First-principles data

With r²SCAN, for the best-conducting or the mean polarisation, we obtain for SrPtSb [P-6m2] a threshold energy for interband transitions to give ε″ = 1 (most conductive or averaged polarisation) of 0.87 eV.

Calculations on Ba4PbBi2SnO12 [R3] with r²SCAN, for the best-conducting or the mean polarisation yield a threshold energy for interband transitions to give ε″ = 1 (most conductive or averaged polarisation) of 0.87 eV and a lowest plasmon energy for the electric field along the most conductive direction or averaged over directions of 0.51 eV.

With r²SCAN, for the best-conducting or the mean polarisation, we obtain for Ba2TaO4 [Pnma] a threshold energy for interband transitions to give ε″ = 1 (most conductive or averaged polarisation) of 0.84 eV.

With r²SCAN, for the best-conducting or the mean polarisation, we obtain for SrAlSi [P-6m2] a threshold energy for interband transitions to give ε″ = 1 (most conductive or averaged polarisation) of 0.80 eV.

With r²SCAN, for the best-conducting or the mean polarisation, we obtain for Mg3Ga9O16 [P-4m2] a threshold energy for interband transitions to give ε″ = 1 (most conductive or averaged polarisation) of 1.04 eV and a lowest plasmon energy for the electric field along the most conductive direction or averaged over directions of 1.06 eV.

Calculations on Sr2LuS3 [P-3m1] with r²SCAN, for the best-conducting or the mean polarisation yield a threshold energy for interband transitions to give ε″ = 1 (most conductive or averaged polarisation) of 0.71 eV and a lowest plasmon energy for the electric field along the most conductive direction or averaged over directions of 1.85 eV.

Calculations on Y2BiGaO5 [P-6m2] with r²SCAN, for the best-conducting or the mean polarisation yield a threshold energy for interband transitions to give ε″ = 1 (most conductive or averaged polarisation) of 1.86 eV and a lowest plasmon energy for the electric field along the most conductive direction or averaged over directions of 1.78 eV.

Calculations on NdAl2C2 [P-3m1] with r²SCAN, for the best-conducting or the mean polarisation yield a threshold energy for interband transitions to give ε″ = 1 (most conductive or averaged polarisation) of 1.05 eV.